Calculated properties

According to r²SCAN+rVV10, CsRbCl2 (P4/mmm) has a magnetic moment of 0.00 μ_B/atom.
At the r²SCAN+rVV10 level, lanthanum diiodide (LaI2) (I4/mmm, no. 139) shows a magnetic moment of 0.00 μ_B/atom.
According to r2SCAN, CuHg4 (Im-3m) has a magnetic moment of 0.00 μ_B/atom.
At the r2SCAN level, ScHfTi2N4 (R3m, no. 160) shows a magnetic moment of 0.00 μ_B/atom.
According to r2SCAN, MgCd (Pm-3m) has a magnetic moment of 0.00 μ_B/atom.
At the r²SCAN+rVV10 level, ZrNiIn (P-62m) shows a magnetic moment of 0.00 μ_B/atom.
According to r2SCAN, ScAlBr6 (C2, no. 5) has a magnetic moment of 0.00 μ_B/atom.
At the r2SCAN level, CsSb3Te2 (Cm, no. 8) shows a magnetic moment of 0.00 μ_B/atom.
At the r²SCAN+rVV10 level, YAsTe (I4/mmm, no. 139) shows a magnetic moment of 0.00 μ_B/atom.
At the LAK level, Na2Ca3AuSb3 (Amm2, no. 38) shows a magnetic moment of 0.00 μ_B/atom.
At the PBE level, LaAuZnAsP (P3m1, no. 156) shows a magnetic moment of 0.00 μ_B/atom.
At the r2SCAN level, Cs3P7 (P41) shows a magnetic moment of 0.00 μ_B/atom.
According to r2SCAN, NaLi3WO5 (P2_1, no. 4) has a magnetic moment of 0.00 μ_B/atom.
According to r2SCAN, BaCdSbCl (P4/nmm, no. 129) has a magnetic moment of 0.00 μ_B/atom.
According to PBEsol, SrTc2P2 (I4/mmm) has a magnetic moment of 0.00 μ_B/atom.
According to PBEsol, TcOsAl2 (P4/nmm, no. 129) has a magnetic moment of 0.00 μ_B/atom.
According to r²SCAN+rVV10, KAlSi (P6_3/mmc, no. 194) has a magnetic moment of 0.00 μ_B/atom.
According to PBEsol, ScRu2Zn (Fm-3m, no. 225) has a magnetic moment of 0.00 μ_B/atom.
At the r²SCAN+rVV10 level, Mg4As2Se (R-3m) shows a magnetic moment of 0.00 μ_B/atom.
At the r2SCAN level, LuRu3Si2 (P6/mmm, no. 191) (remark: the magnetic order is undecided) shows a magnetic moment of 0.16 μ_B/atom.
At the r2SCAN level, LiCuAl (P6_3/mmc, no. 194) shows a magnetic moment of 0.00 μ_B/atom.
At the r²SCAN+rVV10 level, strontium dihydroxide (Sr(OH)2) (P-3m1, no. 164) shows a magnetic moment of 0.00 μ_B/atom.
At the r2SCAN level, CaSn2Sb2Te (P4/nmm, no. 129) shows a magnetic moment of 0.00 μ_B/atom.
At the r²SCAN+D4 level, thorium nitride iodide (ThNI) (P4/nmm, no. 129) shows a magnetic moment of 0.00 μ_B/atom.
At the r²SCAN+rVV10 level, K3BeF5 (I4/mcm, no. 140) shows a magnetic moment of 0.00 μ_B/atom.
According to r2SCAN, Zr2I3Cl (Cm, no. 8) has a magnetic moment of 0.00 μ_B/atom.
At the HSE06 level, B3 strontium monotelluride shows a magnetic moment of 0.00 μ_B/atom.
According to PBEsol, Hf2Si (I4/mcm) has a magnetic moment of 0.00 μ_B/atom.
According to r2SCAN, BaSiN2 (I-42d, no. 122) has a magnetic moment of 0.00 μ_B/atom.
At the r2SCAN level, GaSi2P (R3m, no. 160) shows a magnetic moment of 0.00 μ_B/atom.
At the r2SCAN level, Y2Ir2In (Immm, no. 71) shows a magnetic moment of 0.00 μ_B/atom.
According to r2SCAN, CuTlInGa3 (P4/nmm) has a magnetic moment of 0.00 μ_B/atom.